DFT results

Q: What does r2SCAN+rVV10 give for a loss peak (mostly the O-H stretch of weakly hydrogen-bonded OH bonded to Si) in the infrared difference spectrum (after less before, reacting groups only, field normal to the surface, 20 cm-1 line width) of the step O-H* + Hf(MeCp)2Me(OMe) → O-Hf(MeCp)2(OMe)* + CH4 on SiO2(101) (α-cristobalite, 4.9 single silanols/nm²) (1.6 nm² cell) (remark: not checked against measurements; the product may have lower forms)?
A: The IR intensity loss per cell (equivalent single line of the same peak height) is 18 km/mol.

Task: estimate the r2SCAN+rVV10 result for a loss peak (mostly the Si-H stretch of SiH2 bonded to Cl and Ge) in the infrared difference spectrum (after less before, reacting groups only, field normal to the surface, 20 cm-1 line width) of the step SiH2Cl* → SiH* + HCl(g) (at two bonded surface atoms (Ge-SiH2Cl and Ge-H)) on otherwise H-passivated (110) surface of Si (1.3 nm² cell) (remark: not checked against measurements; this method's intensities are noisy on Si and Ge, and weak ones by twofold or more; the product may have lower forms).
Answer: IR intensity loss per cell (equivalent single line of the same peak height) 4.3 km/mol